[HSE06 on r2SCAN+rVV10 geometries] polar orthorhombic HfO2 (space group 29) with cation-site Nd at 6.25% and compensating O vacancies on 1.56% of the O sublattice, -2% biaxially strained (001) film, disorder represented by a single Hf30Nd2O63 SQS, concerted polarization flip, polar and spacer layers exchanging roles (remark: 4f levels left out): calculated band gap E_g (at the transition state) = 5.2 eV